Calculated properties

- MgLaCu in P-62m, (10-10) surface, 13.2 Å film: r²SCAN surface formation energy 1.09 J/m^2
- MoSi2O6 in C2/c, (001) surface, 4.9 Å film: r²SCAN surface formation energy 2.01 J/m^2